Simulation summary

beryllium–sodium neutral-atom pair in isolation, lowest-energy state found, classical scattering from the repulsive branch, as a function of c.m. collision energy by scalar-relativistic Hartree-Fock (remark: not checked against measurements) -> cross section for momentum transfer at an energy of 100 eV 1.36 Å², cross section for momentum transfer at an energy of 300 eV 0.662 Å², cross section for momentum transfer at an energy of 1000 eV 0.222 Å², cross section for momentum transfer at an energy of 3000 eV 0.0695 Å²
an isolated pair of neutral He and Co atoms, lowest electronic state found, classical scattering by the repulsive part of the potential, by centre-of-mass energy by scalar-relativistic LDA (remark: not checked against measurements) -> cross section for momentum transfer at an energy of 100 eV 1.11 Å², cross section for momentum transfer at an energy of 300 eV 0.547 Å², cross section for momentum transfer at an energy of 1000 eV 0.221 Å², cross section for momentum transfer at an energy of 3000 eV 0.0776 Å²
ruthenium–iridium neutral-atom pair in isolation, lowest-energy state found, classical scattering from the repulsive branch, as a function of c.m. collision energy by scalar-relativistic LDA (remark: not checked against measurements) -> cross section for momentum transfer at an energy of 100 eV 4.76 Å², cross section for momentum transfer at an energy of 300 eV 3.30 Å², cross section for momentum transfer at an energy of 1000 eV 1.99 Å², cross section for momentum transfer at an energy of 3000 eV 1.13 Å²
an isolated pair of neutral Ti and Zn atoms, lowest electronic state found, classical scattering by the repulsive part of the potential, by centre-of-mass energy by scalar-relativistic r2SCAN (remark: not checked against measurements) -> cross section for momentum transfer at an energy of 100 eV 3.43 Å², cross section for momentum transfer at an energy of 300 eV 2.03 Å², cross section for momentum transfer at an energy of 1000 eV 1.05 Å², cross section for momentum transfer at an energy of 3000 eV 0.544 Å²
an isolated pair of neutral Rb and Ta atoms, lowest electronic state found, classical scattering by the repulsive part of the potential, by centre-of-mass energy by scalar-relativistic LDA (remark: not checked against measurements) -> cross section for momentum transfer at an energy of 100 eV 5.06 Å², cross section for momentum transfer at an energy of 300 eV 3.21 Å², cross section for momentum transfer at an energy of 1000 eV 1.80 Å², cross section for momentum transfer at an energy of 3000 eV 1.00 Å²
palladium–osmium neutral-atom pair in isolation, lowest-energy state found, classical scattering from the repulsive branch, as a function of c.m. collision energy by scalar-relativistic Hartree-Fock (remark: not checked against measurements) -> cross section for momentum transfer at an energy of 100 eV 5.04 Å², cross section for momentum transfer at an energy of 300 eV 3.35 Å², cross section for momentum transfer at an energy of 1000 eV 2.01 Å², cross section for momentum transfer at an energy of 3000 eV 1.14 Å²
argon–cobalt neutral-atom pair in isolation, lowest-energy state found, classical scattering from the repulsive branch, as a function of c.m. collision energy by scalar-relativistic MP2 (remark: not checked against measurements; less sure, as one determinant describes the pair poorly; far from CCSD(T), as second order isn't enough) -> cross section for momentum transfer at an energy of 100 eV 2.99 Å², cross section for momentum transfer at an energy of 300 eV 1.79 Å², cross section for momentum transfer at an energy of 1000 eV 0.958 Å², cross section for momentum transfer at an energy of 3000 eV 0.456 Å²
an isolated pair of neutral Ca and V atoms, lowest electronic state found, classical scattering by the repulsive part of the potential, by centre-of-mass energy by scalar-relativistic MP2 (remark: not checked against measurements; less sure, as one determinant describes the pair poorly; far from CCSD(T), as second order isn't enough) -> cross section for momentum transfer at an energy of 100 eV 3.21 Å², cross section for momentum transfer at an energy of 300 eV 1.87 Å², cross section for momentum transfer at an energy of 1000 eV 0.966 Å², cross section for momentum transfer at an energy of 3000 eV 0.451 Å²